According to r2SCAN, Zr<sub>2</sub>Pt<sub>3</sub>Si<sub>4</sub>(110) (Cmce, #64) (7.6 Å film) has an average DOS within approximately ±0.2 eV of the Fermi level of 0.364 states/eV per atom. According to HSE06, AgSbSe<sub>3</sub>(100) (C2/m, #12) (20.4 Å film) has an average DOS within approximately ±0.2 eV of the Fermi level of 0.434 states/eV per atom.